Calculated properties

Task: estimate the DFT-PBEsol result for RuZrN2 [R-3m, No. 166] (-1.5% strain applied along the [11-20] axis).
Answer: energy relative to the unstrained cell 3.608 meV/atom and uniaxial stress, positive in tension -7.322 GPa

Task: estimate the DFT-PBEsol result for Zn3Cd2S3Te2 [R3m, No. 160] (ε_biax = -0.5% in the (11-20) plane).
Answer: energy relative to the unstrained cell 0.386 meV/atom and mean in-plane stress, positive in tension -0.428 GPa

Q: What does DFT-PBEsol give for GaBP2 [P3m1] (+1% biaxial strain in the (0001) plane)?
A: The energy relative to the unstrained cell is 2.419 meV/atom and the mean in-plane stress, positive in tension is 2.460 GPa.

Q: What does DFT-PBEsol give for GeSi2O6 [C2] (+0.8% uniaxial strain along [001])?
A: The energy relative to the unstrained cell is 0.186 meV/atom and the uniaxial stress, positive in tension is 0.742 GPa.